Compound	Symmetry	Theory	Electron effective mass m* [m0]
cubic ordered Sr0.75Ca0.25Cl2	#221	DFT-r2SCAN	0.59